Ti$_{2}$VZnN (P4/mmm) by DFT-r2SCAN -> cell volume per atom 13.2 Å^3/atom
Ti$_{2}$RhC (R$\bar{3}$m) by DFT-r2SCAN -> ε′(633 nm) 3.7, imaginary part of the dielectric function at 633 nm 21